Computed values

According to r²SCAN, F occupying the oxygen site in a-InGaZnO$_{4}$ (fluoride-type F with two Ga nearest neighbors (1.90, 1.96 Å), defect in the +1 state) (remark: a learned potential made the glass) has a harmonic frequency of the defect's highest localized mode with the host clamped of 447 cm^-1 and a Bader charge of that F of -0.79 e.

At the DD-PBE0 on HSE06 geometries level, a defect pair of N incorporated on the O sublattice and Ti incorporated on the Zr sublattice in monoclinic ZrO$_{2}$ in No. 14 (charge +2, spin 1/2, on the O site with 3 Zr at a mean 2.09 Å, about C1 symmetry, nucleus: Ti with 6 O at 1.92 to 2.28 Å and 1 N at 2.02 Å, part of the defect, 2.02 Å from the atom with the most spin) (remark: transition-metal guests' couplings missed their lab check; much of the isotropic part may be the PAW potential's error; the orbital term is left out, and may be large) shows a ⁴⁷Ti Fermi contact term a$_{iso}$ of 1.13 MHz.

At the HSE06 level, a near-interface N dangling bond back-bonded to two Si and one Ga for Si$_{3}$N$_{4}$ on polar Al$_{0.25}$Ga$_{0.75}$N faces (1.5 Å into the amorphous Si3N4 from interface 1, the metal face, (0001), of Al0.25Ga0.75N against Si3N4, total charge 0, reaction: N-H + H′2 → N-H′ + HH′) (remark: one path at one site in one model; not checked against measurements) shows an activation energy of the forward reaction of 1.50 eV, a reverse barrier of 1.50 eV and a ΔE$_{rxn}$ of 0.00 eV.

According to r²SCAN, a defect pair of a P antisite on the In site and a P antisite on the In site in InP (charge +2, Cs symmetry, local vibrational mode: the 2nd highest of 12 found about its light atoms, shared by the defect's P and P) (remark: the defect has a further local mode, which wasn't calculated; further local modes may be missing; may depend on the cell's size and k-points) has a ν$_{harm}$ of 386 cm^-1.

At the DD-PBE0 on HSE06 geometries level, a defect pair of W incorporated on the Hf sublattice and interstitial H in m-HfO$_{2}$ (charge -1, spin 1, about C1 symmetry, nucleus: O with 2 Hf at 2.04 to 2.06 Å and 1 W at 2.18 Å, 2.18 Å from the atom with the most spin) (remark: the sign means little, as η is near 1) shows a C$_{Q}$(¹⁷O) of 1.69 MHz.

At the PBEsol on HSE06 geometries level, a defect pair of Cu incorporated on the Zn sublattice and Na incorporated on the Zn sublattice in ZnO (charge 0, spin 1, about Cs symmetry, nucleus: Zn with 4 O at 1.95 to 2.03 Å, 3.22 Å from the atom with the most spin, mean of 2 alike) shows a ⁶⁷Zn quadrupolar coupling constant C$_{Q}$ of 11.1 MHz and a N↑ − N↓ in the atom's Voronoi cell of 0.009 electrons.

According to harmonic transition-state theory on rev-vdW-DF2, Mo(C$_{6}$H$_{6}$)$_{2}$* dissociation into Mo(C$_{6}$H$_{6}$)* and C$_{6}$H$_{6}$* on H-precovered Mo(110) (11.4 H/nm²) (simulation cell of 1.75 nm² in the surface plane) (remark: this method missed its lab check on clean surfaces' barriers; any barrier to entering the layer is left out; DFT didn't follow the whole path; may be too fast, as any rise to the separated fragments isn't counted) has a decadic logarithm of the reactive sticking coefficient at 300 °C in the absence of blocking by the layer of -0.1.

According to RPBE, a single Hf adatom on W(100) (remark: the same calculation in r2SCAN+rVV10 missed its lab check on barriers) has a hopping barrier along the easiest diffusion direction of 1.342 eV, a second-lowest directional hopping barrier for surface diffusion of 1.721 eV and an exchange-mechanism migration barrier of the adatom at the surface of 1.884 eV.

According to HSE06 ΔSCF, a Ge atom (bonded to 4 Si at 2.39 to 2.40 Å; 3.8 Å from the defect's centre; 0.7 Å into the Si0.5Ge0.5 from the interface) at a Si vacancy (charge -1; spin moment 1 μB; 3.5 Å into the Si0.5Ge0.5 from the interface) in a stack of fully strained Si$_{0.5}$Ge$_{0.5}$ epilayer on (001)-oriented silicon (remark: atoms' shifts narrowly missed their lab check; one small model of the interface; the mean of any spin-split line) has a Ge 2p XPS chemical shift relative to the average binding energy inside defect-free Si$_{0.5}$Ge$_{0.5}$ of -0.41 eV.

According to r²SCAN, an In atom (bonded to 5 O; 3.69 Å from the defect) at an O vacancy with one H 3.9 Å away (charge -1; as H on metal; the missing O was bonded to 2 In and 1 Zn; the metals nearest to the vacant site are Ga at 1.1 Å, Zn at 1.8 Å, Zn at 2.0 Å, In at 3.3 Å and Zn at 3.4 Å) in amorphous multicomponent oxide with In, Ga and Zn cations in a mole ratio of 3:1:1 (remark: not checked against measurements; a learned potential made the glass; it may ionize in a larger cell; metals trap two of the electrons, and in HSE06 such forms are almost never as stable as charge +1; without the cell's charged background, about 0.2 eV higher per unit of positive charge; with the core hole its sign may differ) has an In 1s binding energy shift in the initial-state approximation, relative to the In mean in the pristine film of 0.04 eV and an initial-state In 1s core-level binding energy shift relative to the same atom in the defect-free structure of -0.10 eV.

According to r²SCAN+rVV10, Pca21-phase Hf$_{0.5}$Zr$_{0.5}$O$_{2}$ doped with 6.25% Gd and 3.12% Ge (cation-site basis) and containing 1.56% compensating O vacancies (O-site basis) (0 GPa, Zr$_{15}$Hf$_{14}$Gd$_{2}$GeO$_{63}$ quasirandom supercell, single configuration, single domain, 1-axis on the long axis, 3-axis on the polarization vector as defined from cubic fluorite) has a C33 (clamped-ion) of 436 GPa.

At the PBEsol on rescaled r²SCAN geometries level, an unsupported nanowire of diameter 1.06 nm with its axis along [001], made of TiSi in No. 62 (30 atoms per unit cell, composition Ti$_{15}$Si$_{15}$, T = 300 K, transport along the wire axis) (remark: not checked against measurements) shows a ballistic conductance of 3.49 G₀, a specific ballistic conductance G$_{b}$/A of 0.308 ×10¹⁵ S/m², a (G$_{bal}$/A)/(G$_{bal}$/A)_bulk of 1.26, a σ/σ$_{bulk}$ (same constant τ) of 0.406 and a relative contribution of the majority spin channel to the total ballistic conductance of 42 %.

At the rev-vdW-DF2 level, the band of the antisymmetric Al-O stretch of OH bonded to three Al (mixed with the bend of OH bonded to Al; motion of the slab's own bonds; 9 modes per cell) on hydroxylated α-Al$_{2}$O$_{3}$(0001) surface with 5.1 terminal and 5.1 bridging OH groups per nm² (lateral cell size 1.4 nm²) (remark: not checked against measurements) shows an out-of-plane IR intensity per cell of 2.0 km/mol.

According to ωB97M-V/SMD//B3LYP-D4, NH$_{3}$-assisted hydrolysis of the B-O bond in BF$_{2}$-OSi(OH)$_{3}$ (a borosilicate glass cluster model) in aqueous solution (3 additional explicit H₂O, etchant at 1 mol L⁻¹, associative reaction path) (remark: this method missed its lab check; the change with temperature is unreliable; rough, as its top isn't a saddle) has a Δ‡G at 80 °C (greatest increase from the reactants or any preceding local minimum) of 82.1 kJ mol⁻¹ and a log10(k$_{Eyring}$/s⁻¹) per bond at 80 °C with 1 mol/L etchant of 0.7.

According to r²SCAN+rVV10, SiMe4 adsorbed on fluorinated bixbyite In2O3(111), with 3.4 bridging F per nm² (undissociated, 0.56 molecules/nm²) has a net Bader charge of the adsorbate of 0.07 e and an adsorption-induced vacuum level shift of -0.41 eV.

According to PBEsol, the band of the symmetric C-H stretch of CH3 bonded to Si (3 modes per cell) at the reacting site after the step O-H* + SiMe3(NMe2) → O-SiMe3* + HNMe2 on alpha-quartz SiO$_{2}$(0001) carrying 9.7 geminal silanols per square nanometre (lateral cell size 1.4 nm²) (remark: not checked against measurements; the product may have lower forms; rough, from few k-points) has an in-plane IR intensity per cell (x + y) of 2.4 km/mol.

At the rev-vdW-DF2 level, the reaction Cu(hfac)2(g) + 8 HCHO(g) → Cu(s) + 3 C2H2(g) + 12 CO(g) + 12 HF(g) (hfac: hexafluoroacetylacetonate) (remark: this method missed its lab check, putting depositions too far uphill) shows an electronic energy of reaction of 7.29 eV, a free energy change of the reaction at 200 °C, 1 bar of each gas of -6.93 eV, a free energy change of the reaction at 300 °C, 1 bar of each gas of -9.68 eV and a free energy change of the reaction at 400 °C, 1 bar of each gas of -12.42 eV.

According to RPBE//rev-vdW-DF2, the splitting of surface-bound SiI$_{2}$CH$_{3}$ into surface-bound SiICH$_{3}$ and one iodine adatom on the molybdenum/silicon-terminated (110) face of tetragonal MoSi$_{2}$ (remark: not checked against measurements) has a reaction energy relative to isolated adsorbed species, without coadsorbate interactions of 0.11 eV.

At the r²SCAN ΔSCF on HSE06 geometries level, an N atom (bonded to 2 Si at 1.73 to 1.79 Å and 1 Sb at 2.07 Å; bonded to the added Sb; 5.0 Å into the amorphous Si3N4 from the other interface) at a Si dangling bond (backed by three N) with Sb in place of the Si (charge +1; spin moment 1 μB; 6.7 Å into the amorphous Si3N4 from the interface) in a stack of SiO2 on Si3N4 (remark: atoms' shifts narrowly missed their lab check; one small model of the interface; the mean of any spin-split line) shows a core-level shift (CLS) of N 1s from its mean binding energy inside the pristine (defect-free) amorphous Si$_{3}$N$_{4}$ of 0.33 eV.

According to HSE06 on r²SCAN geometries, an H atom (neighbours Zn at 1.61 Å (which has 4 O), Ga at 1.76 Å (3 O); nearest O at 2.53 and 2.68 Å) at an O vacancy holding one H (charge -1; as H on metal; the missing O was bonded to 2 Ga and 1 Zn; nearest metals Ga at 1.4 Å, Ga at 2.1 Å, Zn at 2.6 Å, Ga at 2.9 Å and Ga at 3.1 Å) in amorphous multicomponent oxide with In, Ga and Zn cations in a mole ratio of 1:2:1 (remark: such values missed their lab check, which had only other elements; a learned potential made the glass; it may ionize in a larger cell; metals trap two of the electrons, and in HSE06 such forms are almost never as stable as charge +1) has a ²H quadrupolar coupling constant (C_Q) of 0.080 MHz and an asymmetry parameter η of the electric field gradient tensor of 0.15.

At the PBE0-D3(BJ)/SMD//B3LYP-D4 level, the aqueous cleavage of the Si-O bond of Si(OH)2-O in the ring Si(OH)2O(SiH2O)4 (a cluster model of SiO2) by HF2⁻ with NH4⁺ (3 further explicit waters, etchant at 1 mol/L, its parts already together, associative path) (remark: this method missed its lab check; in ωB97M-V/SMD it lies below a neighboring minimum, so is no barrier from that side) shows a TS2 free energy referenced to the free reactants (H-transfer step, T = 25 °C) of 34.7 kJ mol⁻¹.

At the TASK on r²SCAN geometries level, InAlP$_{2}$:Sn (P-4m2, [Sn] = 6.8×10²⁰ cm⁻³, 6.25% of In sites) (ordered-alloy model without spin-orbit coupling, periodic arrangement of neutral dopant atoms, undoped bulk r2SCAN cell dimensions) (remark: not checked against measurements; its carriers are neither clearly free nor bound) shows a computed ⟨E⟩ − E$_{v}$ of the majority-spin impurity band in the bandgap of 2.21 eV, a computed bottom of the majority-spin impurity band in the band gap, measured from the valence band maximum of 1.97 eV, a computed majority-spin in-gap impurity band maximum above the valence band edge of 2.30 eV, a majority-spin in-gap impurity band (IB) filling factor of 91 %, a Sn site-projected character of the majority-spin impurity band (IB) within the bandgap of 27 % and a total projected weight on Sn's neighbors of the in-gap impurity states in the majority spin channel of 43 %.

According to DD-PBE0 on HSE06 geometries, Fe on Ga's site next to S on N's site in wurtzite GaN in P63mc (charge +1, spin 5/2, about C3v symmetry, nucleus: S with 3 Ga at 2.26 Å and 1 Fe at 2.29 Å, part of the defect, 2.29 Å from the atom with the most spin) has a ³³S NQCC of 0.87 MHz and a N↑ − N↓ in the atom's Voronoi cell of 0.129 electrons.

At the RPBE//r²SCAN+rVV10 level, the ligand transfer F* + SnCl4 → Cl* + SnFCl3, which hands Cl to a top Zn atom (originally bonded to 5 F) on ZnF2(110) (1.65 nm² cell) (remark: not checked against measurements; the product has a lower form) shows an overall reaction energy, separated reactants to separated products of 0.68 eV and an energy change on desorption of the gaseous product of 0.15 eV.

According to LAK on r²SCAN geometries, an O atom (bonded to 1 In and 2 Ga; 3.03 Å from the defect) at an O vacancy holding one H (charge +1; as H on metal; the missing O was bonded to 1 In and 2 Ga; nearest metals Ga at 1.8 Å, In at 2.3 Å, Ga at 3.0 Å, Ga at 3.6 Å and Ga at 3.7 Å) in a-InGaO (In:Ga = 1:5) (remark: such values missed their lab check; a learned potential made the glass; includes a lasting rearrangement of the glass) has a nuclear quadrupole coupling constant C_Q of ¹⁷O of 3.40 MHz.

At the r²SCAN+rVV10 level, HfO$_{2}$ in the monoclinic P21/c phase, Sc substituting on 6.25% of cation sites and H on 3.12% of anion sites (stress-free, Hf$_{30}$Sc$_{2}$O$_{62}$H$_{2}$ SQS supercell, one configuration) (remark: not checked against measurements) shows a mean electronic dielectric constant of 4.58.

According to r²SCAN, an O atom (bonded to 2 In and 1 Ga; 3.55 Å from the defect) at an O vacancy holding one H (charge +1; as H on metal; the missing O was bonded to 1 In and 2 Ga; nearest metals Ga at 1.9 Å, In at 2.2 Å, Ga at 2.4 Å, Ga at 2.9 Å and Ga at 3.5 Å) in a-InGaO (In:Ga = 1:1) (remark: not checked against measurements; a learned potential made the glass; without the cell's charged background, about 0.2 eV higher per unit of positive charge; with the core hole its sign may differ) has an O 1s binding energy shift in the initial-state approximation, relative to the O mean in the pristine film of 0.19 eV and an initial-state O 1s core-level binding energy shift relative to the same atom in the defect-free structure of 0.28 eV.

According to r²SCAN-D4//ωB97X-D3(BJ), the gas-phase dissociation PdCl2(cod) → PdCl2 + cod (cod: 1,5-cyclooctadiene) (remark: not checked against measurements) has a D_0 of 2.91 eV.

According to r²SCAN, an Co atom inserted into amorphous TiSi$_{2}$O$_{6}$ (total cell charge -1, mean over cells of the lowest-energy site) (remark: a learned potential made the glass; charge or spin leaves the guest in some cells; an electronic state is unsure) has a Co Bader charge of 0.47 e and a net spin moment of 0.0 μ_B.

According to transition-state theory on PBE0-D3(BJ) on r²SCAN+rVV10 geometries, one HF molecule in a-GeSe$_{2}$ (remark: not checked against measurements; a learned potential made the glass; uncertain by an order of magnitude or more; a real film may be far more permeable; in some cells a lower path may be missing, or what the saddle joins is unconfirmed, or the top is approximate, as no saddle converged) has a log10 permeability in mol/(m s Pa) at 200 °C (dilute-gas limit, median of 5 cells) of -15.6 and a log10 permeability in mol/(m s Pa) at 400 °C (dilute-gas limit, median of 5 cells) of -15.3.

At the PBEsol with a finer k-mesh on r²SCAN+rVV10 geometries level, a shorted capacitor of polar (Pca21) Hf0.5Zr0.5O2 (001) between ZrN(110) electrodes (8 cation planes thick, ordered alloy, rock-salt ZrN strained to fit the film, abrupt single-domain model, polarization counted from cubic fluorite) (remark: the same calculation in r2SCAN+rVV10 missed its lab check; the electrode is strained by up to 6.4%; an electrode reconstructed; includes any change in the interface's bonding) shows an electron barrier change ΔΦ$_{n}$ upon polarization switching (away from the electrode minus toward it) of 0.29 eV.

According to LAK on r²SCAN geometries, an O atom (bonded to 2 Ga and 1 Zn; to 2 Ga without the defect; 3.61 Å from the defect) at an O vacancy holding two H (charge +2; as one H on metal and a hydroxyl; the missing O was bonded to 2 Ga and 1 Zn; nearest metals Ga at 1.8 Å, Ga at 1.9 Å, Zn at 3.2 Å, Ga at 3.4 Å and Ga at 3.5 Å) in a-GaZnO (Ga:Zn = 2:1) (remark: such values missed their lab check; a learned potential made the glass) has a nuclear quadrupole coupling constant C_Q of ¹⁷O of 5.88 MHz.